First-principles data

| compound | space group | case | method | incompressibility [GPa] | experimental value |
|---|---|---|---|---|---|
| ordered Ge0.25Si0.75C | P3m1, No. 156 | on the lattice of PbSi3C4 | GFN1-xTB (tight binding) | 131 | - |
| GaSb | F-43m | on the lattice of InSb | DFT-LDA | 19 | unstrained GaSb (4-coordinated, F-43m): bulk modulus 56.1 GPa |